Simulation summary

ordered Ba0.5Sr1.5Cd2Bi2S (space group Amm2), at 6 GPa by AM05 (remark: doubtful) → average DOS within approximately ±0.4 eV of the Fermi level 0.281 states/eV per atom